At the LDA level, B2NP (space group Pmma) (remark: doubtful: it includes the strain energy of another functional's geometry) shows a heat of formation of -0.35 eV/atom.